DFT results

Crystal; Space group; Theory; Bare Drude plasma energy [eV]; Unscreened plasma energy (minimum over polarisation directions) [eV]; Lowest-energy plasmon [eV]; Quasi-static Q_LSPR (−ε_1/ε_2) at 633 nm; Solar energy absorption of an opaque layer [%]; Visible light transmittance of a 10 nm film [%]
orthorhombic Ga3Ni4Sc2; Cmce, #64; r2SCAN; 3.54; 3.17; 14.79; 0.28; 39; 29